With r²SCAN on HSE06 geometries, we obtain for antisite B on the N sublattice (B_N) in BN (boron nitride) (space group F4̄3m) (charge 0, spin 1, about Cs symmetry, nucleus: N with 4 B at 1.54 to 1.58 Å, 2.57 Å from the atom with the most spin, mean of 2 alike) (remark: the ground state is unsure) a C_Q(¹⁴N) of -0.26 MHz and a net spin within the atom's Voronoi cell of 0.051 electrons.
Calculations on Ru on Al's site in wurtzite AlN (space group P63mc) (charge -2, spin 3/2, about C3v symmetry, nucleus: N with 4 Al at 1.88 to 1.90 Å, 3.35 Å from the atom with the most spin) with r²SCAN on HSE06 geometries yield a C_Q(¹⁴N) of -0.09 MHz and a net spin within the atom's Voronoi cell of 0.015 electrons.
Calculations on substitutional Rh on the Ga site (Rh_Ga) in GaN (gallium nitride) (charge +1, spin 1/2, about C1 symmetry, nucleus: N with 3 Ga at 1.94 to 1.98 Å and 1 Rh at 2.00 Å, 2.0 Å from the atom with the most spin) with r²SCAN on HSE06 geometries yield a C_Q(¹⁴N) of 0.94 MHz and a net spin within the atom's Voronoi cell of 0.160 electrons.
With HSE06, we obtain for the Hf-C pair (Hf_Si–C_Si) in beta-silicon nitride (charge +1, spin 1/2, about C1 symmetry, nucleus: N with 2 Si at 1.70 to 1.71 Å and 1 Hf at 1.99 Å, 2.67 Å from the atom with the most spin) (remark: the sign means little, as η is near 1) a C_Q(¹⁴N) of 1.09 MHz and an asymmetry of the EFG tensor of 0.99.